Simulation summary

ThPtAl₆ (P4/mmm), element: Al / r²SCAN, harmonic / one-dimensional root-mean-square displacement of aluminum at 298 K from r2SCAN: 0.085 Å
Zr₂AlN (P6₃/mmc), element: Al / r²SCAN, harmonic / one-dimensional root-mean-square displacement of aluminum at 298 K from r2SCAN: 0.099 Å